formula & space group & functional & remark & magnetic moment per atom [μB/atom] \\
\hline
MgZrF6 & P42/m & r²SCAN+rVV10 & - & 0.0 \\
KCaBr3 & Cmcm & r²SCAN+rVV10 & - & 0.0 \\
Na6BiH2Cl & R3 & r²SCAN+rVV10 & - & 0.0 \\
Ga3SbTe3 & Cm & r²SCAN+rVV10 & - & 0.0 \\
Li2BaEuSb2 & P-3m1 & r²SCAN+rVV10 & the magnetic order is undecided & 1.2 \\
K2BrCl & Fd-3m & HSEsol & - & 0.0 \\
Ba2CaMoO6 & C2/m & r²SCAN+U & - & 0.0 \\
Cu3FeO4 & P21/m & r²SCAN & - & 0.0 \\